DFT results

We ran DD-PBE0 on HSE06 geometries on Os on Ti's site in rutile TiO2 (space group P42/mnm) (charge +3, spin 1/2, about D2h symmetry, nucleus: Ti with 6 O at 1.91 to 2.09 Å, 3.64 Å from the atom with the most spin, mean of 4 alike) (remark: not checked against measurements; the sign means little, as η is near 1) and found that its quadrupole coupling constant eQV_zz/h for titanium-47 is -22.9 MHz.